Compound	Space group	Method	Formation energy per atom [eV atom⁻¹]
orthorhombic Ga2Ni2Ba4O9	Fmmm, #69	PBE+U	-2.28
tetragonal TaVC2	P4/mmm, #123	PBE	-0.52